[optB88-vdW//r²SCAN+rVV10] bare Rh(111), reaction MoOCl4 → MoCl4* + O*, 0.99 nm² cell (remark: r2SCAN+rVV10 missed its lab check on barriers; a lower path may exist; a lower, reacted state exists; its electronic state is in doubt; r2SCAN+rVV10's magnetism here may be an artefact): E_a from the adsorbed state = 0.87 eV
[r²SCAN+rVV10] clean W(110), reaction HfCl4 → HfCl3* + Cl* at a full inhibitor layer of benzoic acid (bound by PhCOOH → C7H5O2* + ½ H2; 2.0 per nm²), less one molecule per cell,, surface cell area 1.48 nm²: length of the reacting Hf–Cl bond in the transition-state structure = 3.11 Å, length of the reacting Hf–W bond in the transition-state structure = 3.00 Å, length of the reacting Cl–W bond in the transition-state structure = 2.58 Å
[transition-state theory on optB88-vdW//r²SCAN+rVV10] clean Pt(111), methoxo(methyl)bis(methylcyclopentadienyl)hafnium adsorbed, 10 Pa gas pressure, 1.07 nm² cell (remark: not checked against measurements; its electronic state is in doubt): log10 of the equilibrium fractional coverage by the intact molecule at 250 °C, ignoring reactions = 0.0
[transition-state theory on optB88-vdW//r²SCAN+rVV10] clean Ru(0001), reaction Ru(tmm)(CO)3 → Ru(tmm)(CO)2* + CO* (Ru(tmm)(CO)3 = tricarbonyl(trimethylenemethane)ruthenium) at a full inhibitor layer of octylphosphonic acid (bound by OctPO3H2 → PC8H18O3* + ½ H2; 5.7 per nm²), 10 Pa gas pressure, 1.57 nm² cell (remark: not checked against measurements; a surface atom is drawn up, over an unknown barrier; an inhibitor lifts off the surface, over an unknown barrier; from a constrained structure, not a true saddle; includes a rearrangement of the surface; other bonds change too; the top may be a constrained point on the way into the layer; with estimated vibrations): log10[k(250 °C)/s⁻¹] for the adsorbed precursor state reacting = -58.0
[transition-state theory on optB88-vdW//r²SCAN+rVV10] hydroxylated wurtzite ZnO(0001), with 5.6 bridging OH per nm², reaction [C6H5N]H* + Ru(EtCp)2 → [C6H5N]Ru(EtCp)* + EtCpH (Ru(EtCp)2 = bis(ethylcyclopentadienyl)ruthenium) at a full inhibitor layer of aniline (bound by aniline + OH* → C6H6N* + H2O; 4.9 per nm²), less one molecule per cell,, 1.44 nm² cell, gas at 10 Pa (remark: not checked against measurements; from a constrained structure, not a true saddle; the final products' energy is unknown; the polar slab has an unscreened field; with estimated vibrations): log10 of the net rate per site in s⁻¹ at 150 °C, for this reaction in the absence of competing ones = -65.0, log10 of the net rate per site in s⁻¹ at 250 °C, for this reaction in the absence of competing ones = -52.7, log10 of the net rate per site in s⁻¹ at 350 °C, for this reaction in the absence of competing ones = -44.4
[rev-vdW-DF2//r²SCAN+rVV10] a-Ta2O5 (4.7 OH/nm²) bearing O-MoH(C5H5)2* formed by O-H* + Cp2MoH2 → O-MoH(C5H5)2* + H2, reaction MoH(C5H5)2* + H2 → MoH2(C5H5)2* + H* (with that H on an atom that held the fragment, and then MoC10H12 leaves to the gas), surface cell area 1.27 nm² (remark: not checked against measurements; one patch of a glass that a learned potential made; the precursor's own reaction is doubtful; the slab has a lower form): E(adsorbed products) − E(separated reactants) = -0.18 eV, overall energy change of reaction from isolated reactants to isolated products = 1.01 eV, desorption energy E_des of the gas-phase product = 1.19 eV
[transition-state theory on optB88-vdW//r²SCAN+rVV10] bare TiN(100), reaction EtI → I* + C2H5* (EtI = iodoethane), 1.16 nm² cell, gas at 10 Pa (remark: r2SCAN+rVV10 missed its lab check on sticking probabilities; no saddle was found): log10 of the forward turnover frequency in s⁻¹ at 250 °C, neglecting the reverse reaction = 4.3
[transition-state theory on HSE06-D3(BJ)//r²SCAN+rVV10] non-crystalline HfO2 with 6.7 surface OH groups per square nanometer, (cyclopentadienyl)trimethoxohafnium adsorbed on a full inhibitor layer of acetic acid (bound by AcOH + OH* → C2H3O2* + H2O; 6.7 per nm²), less one molecule per cell,, 10 Pa gas pressure, 1.19 nm² cell (remark: not checked against measurements; one patch of a glass that a learned potential made; with estimated vibrations): log10 of the equilibrium fractional coverage by the intact molecule at 250 °C, ignoring reactions = -7.3
[transition-state theory on optB88-vdW//r²SCAN+rVV10] native oxide of tungsten, modeled as amorphous WO3 with 4.1 OH per nm², reaction Mo(PhEt)2 → Mo(PhEt)* + PhEt (Mo(PhEt)2 = bis(ethylbenzene)molybdenum), 10 Pa gas pressure, 1.46 nm² cell (remark: r2SCAN+rVV10 missed its lab check on sticking probabilities; a lower path may exist; an electron probably moves on adsorption; an upper limit; from a constrained structure, not a true saddle; its electronic state is in doubt; one patch of a glass that a learned potential made; the adsorbed molecule is an ion; with estimated vibrations): log10 of the net rate per site in s⁻¹ at 150 °C, for this reaction in the absence of competing ones = -0.2, log10 of the net rate per site in s⁻¹ at 250 °C, for this reaction in the absence of competing ones = 1.9, log10 of the net rate per site in s⁻¹ at 350 °C, for this reaction in the absence of competing ones = 3.1, log10 of the net rate per site in s⁻¹ at 450 °C, for this reaction in the absence of competing ones = 2.5
[transition-state theory on optB88-vdW//r²SCAN+rVV10] (101)-oriented α-cristobalite SiO2 with single ≡Si–OH groups at a surface concentration of 4.9 nm⁻², reaction Ru(PhEt)(Et-chd) → Ru(PhEt)* + Et-chd (with further changes of bonds; Ru(PhEt)(Et-chd) = (1-ethyl-1,4-cyclohexadiene)(ethylbenzene)ruthenium), 10 Pa gas pressure, 1.63 nm² cell (remark: r2SCAN+rVV10 missed its lab check on sticking probabilities; a lower path may exist; other bonds change too; the saddle covers only part of the step; the saddle may be that of another motion; with estimated vibrations): Arrhenius E_a of the reaction from the adsorbed state at 250 °C = 1.70 eV, log10[k(250 °C)/s⁻¹] for the adsorbed precursor state reacting = -3.7, log10(k_−1/s⁻¹) for the reverse step at 250 °C = 7.8, decadic logarithm of the reaction probability per incident molecule at 250 °C = -12.4
[transition-state theory on r²SCAN+rVV10] native cobalt oxide, modelled as wurtzite CoO(0001) with 5.7 bridging OH/nm², reaction O-H* + MoO2Cl2 → O-MoO2Cl* + HCl at a full inhibitor layer of 3-hexyne (bound by hexyne + H* → C6H11*; 2.8 per nm²), less one molecule per cell,, 10 Pa gas pressure, 1.40 nm² cell (remark: not checked against measurements; with estimated vibrations): Arrhenius E_a of the reaction from the adsorbed state at 400 °C = 0.74 eV, log10 of the first-order pre-exponential factor for reaction of the adsorbed species in s⁻¹ at 400 °C = 12.4, log10[k(400 °C)/s⁻¹] for the adsorbed precursor state reacting = 6.9, decadic logarithm of the reaction probability per incident molecule at 400 °C = 0.0
[r²SCAN+rVV10] Si(100)-2×1:H, with a single H on every dimer atom, H2 adsorbed on a full inhibitor layer of butylphosphonic acid (bound by BuPO3H2 + H* → PC4H10O3* + H2; 5.1 per nm²), surface cell area 1.18 nm²: dipole moment change per cell upon adsorption (positive end outward = positive) = 0.00 e Å, shift in the adsorption energy due to zero-point vibrations = 0.03 eV, harmonic adsorption entropy at 250 °C and 1 bar = -57 J/(mol K)
[optB88-vdW//r²SCAN+rVV10] bare Cu(111), reaction [C6H5N]H* + SiH2(NEt2)2 → [C6H5N]SiH2(NEt2)* + HNEt2 (SiH2(NEt2)2 = bis(diethylamino)silane) at a full inhibitor layer of aniline (bound by aniline → C6H6N* + ½ H2; 5.4 per nm²), less one molecule per cell,, 1.48 nm² cell (remark: not checked against measurements; a higher saddle may lie on the way; an unconfirmed saddle): energy of the transition state with respect to the separated reactants = 1.78 eV, E_a from the adsorbed state = 2.58 eV
[transition-state theory on r²SCAN+rVV10] bare Co(0001), reaction CoCp(CO)2 → C7H4CoO2* + H* (by C-H scission; CoCp(CO)2 = dicarbonyl(cyclopentadienyl)cobalt), 0.84 nm² cell, gas at 10 Pa (remark: this method missed its lab check on sticking probabilities; other bonds change too; with estimated vibrations): log10(k_−1/s⁻¹) for the reverse step at 250 °C = 5.6
[rev-vdW-DF2//r²SCAN+rVV10] clean Mo(110), AlCl3 adsorbed on a full inhibitor layer of butanethiol (bound by BuSH → C4H9S* + ½ H2; 5.9 per nm²), less one molecule per cell,, surface cell area 1.54 nm² (remark: not checked against measurements; it binds more strongly between the inhibitors): molecular E_ads, negative for exothermic adsorption = -0.49 eV
[transition-state theory on r²SCAN+rVV10] Si0.5Ge0.5(100), with OH on each dimer's Si and H on its Ge, on alternate sides of the row, reaction O-H* + Ru(EtCp)2 → O-Ru(EtCp)* + EtCpH (Ru(EtCp)2 = bis(ethylcyclopentadienyl)ruthenium), 1.22 nm² cell, gas at 10 Pa (remark: this method missed its lab check on sticking probabilities; an upper limit; one random arrangement of the alloy): log10 of the net rate per site in s⁻¹ at 150 °C, for this reaction in the absence of competing ones = -14.9, log10 of the net rate per site in s⁻¹ at 250 °C, for this reaction in the absence of competing ones = -12.4, log10 of the net rate per site in s⁻¹ at 350 °C, for this reaction in the absence of competing ones = -10.7, log10 of the net rate per site in s⁻¹ at 450 °C, for this reaction in the absence of competing ones = -9.5
[optB88-vdW//r²SCAN+rVV10] amorphous Si3N4, surface groups: 4.3 NH2/nm² + 4.3 NH/nm², reaction Mo(CO)6 → MoC6O6(NH2)* (in which the surface's Si-N bond parts, with what it took from the surface in brackets) at a full inhibitor layer of octylphosphonic acid (bound by OctPO3H2 + NH2* → PC8H18O3* + NH3; 4.3 per nm²), less one molecule per cell,, surface cell area 1.16 nm² (remark: not checked against measurements; from a constrained structure, not a true saddle; its edge-sharing tetrahedra may be unusually reactive; one patch of a glass that a learned potential made; the reference layer relaxed to a lower form; the slab has a lower form): energy of the transition state with respect to the separated reactants = 3.87 eV, E_a from the adsorbed state = 4.54 eV, change in transition-state energy on inhibition, inhibited minus uninhibited, most favourable site on each surface = 2.97 eV
[r²SCAN+rVV10] non-crystalline Al2O3 with 7.2 surface OH groups per square nanometer, reaction C8H11O3Si* + H* → C8H12O3Si at a full inhibitor layer of trimethoxy(phenyl)silane (bound by SiPh(OMe)3 + H* → SiC8H11O2* + CH4O; 1.8 per nm²), surface cell area 1.11 nm² (remark: this method missed its lab check on layers' densities and losses; one patch of a glass that a learned potential made; the slab has a lower form): E_a = 0.64 eV, reaction energy excluding product desorption = 0.64 eV, energy of reaction to the separated products = 2.05 eV, desorption energy E_des of the gas-phase product = 1.42 eV
[rev-vdW-DF2//r²SCAN+rVV10] amorphous MoO3 with 4.1 OH per nm² (a model of molybdenum's native oxide), reaction [C4H9O3P]H* + Hf(NMe2)4 → [C4H9O3P]Hf(NMe2)3* + HNMe2 (Hf(NMe2)4 = tetrakis(dimethylamido)hafnium) at a full inhibitor layer of butylphosphonic acid (bound by BuPO3H2 + OH* → PC4H10O3* + H2O; 3.4 per nm²), less one molecule per cell,, 1.46 nm² cell (remark: not checked against measurements; its electronic state is in doubt; may be too low, as electrons probably enter the slab's coarsely sampled conduction band; one patch of a glass that a learned potential made; the reference layer relaxed to a lower form): overall energy change of reaction from isolated reactants to isolated products = -1.84 eV
[transition-state theory on rev-vdW-DF2//r²SCAN+rVV10 (no better than guessing on published processes)] Si(110) with one H on each top Si atom versus amorphous SiO2 with 4.1 OH per nm², initial uptake of MoOCl4 with no inhibitor, precursor supplied at 10 Pa (remark: this method missed its lab check on sticking probabilities; first steps on ideal surfaces, not a film's selectivity; one patch of a glass that a learned potential made; the limits are for a further step that takes 1 s or no time; the slab has a lower form; this approach missed its lab check on selectivity; uptake on H-terminated Si(110) may be too low): lower limit of log10 of the uptake rate on hydrogen-terminated silicon (110) over that on SiO2 at 250 °C = -8.8, lower limit of log10 of the uptake rate on hydrogen-terminated silicon (110) over that on SiO2 at 400 °C = -6.1, lower limit of log10 of the uptake rate on hydrogen-terminated silicon (110) over that on SiO2 at 550 °C = -4.4, log10 uptake-rate ratio Si(110)-H / SiO2, upper limit, at 250 °C = -5.4, log10 uptake-rate ratio Si(110)-H / SiO2, upper limit, at 400 °C = -3.5, log10 uptake-rate ratio Si(110)-H / SiO2, upper limit, at 550 °C = -2.2
[transition-state theory on HSE06-D3(BJ)//r²SCAN+rVV10] H-terminated 4H-SiC(0001) (one H per surface Si atom), reaction Si-H* + Mo(PhEt)2 → Si-Mo(PhEt)(PhEt·H)* (Mo(PhEt)2 = bis(ethylbenzene)molybdenum), 10 Pa gas pressure, 0.98 nm² cell (remark: r2SCAN+rVV10 missed its lab check on sticking probabilities; a higher saddle may lie on the way; a lower path may exist; crowded by its periodic images; on the hexagonally stacked one of this polytype's two terraces; other bonds change too; with estimated vibrations): log10[k(250 °C)/s⁻¹] for the adsorbed precursor state reacting = -15.3
[rev-vdW-DF2//r²SCAN+rVV10] clean CoSi2(111) terminated by a Si-Co-Si trilayer, reaction MoF6 → MoF5* + F*, surface cell area 1.10 nm² (remark: r2SCAN+rVV10 missed its lab check on barriers; a higher saddle may lie on the way; a lower path may exist; a structure isn't fully relaxed; includes a rearrangement of the surface; other bonds change too; the adsorbed molecule has a nearly broken bond; the saddle covers only part of the step; the saddle may be that of another motion): E_a from the adsorbed state = 0.15 eV